First-principles data

cubic Cu (Fm-3m), N atoms randomly occupying interstitial sites, N_defects/N_sites = 5.8/100 by LDA on PBEsol geometries -> density of states at the Fermi level 0.32 states/(eV atom)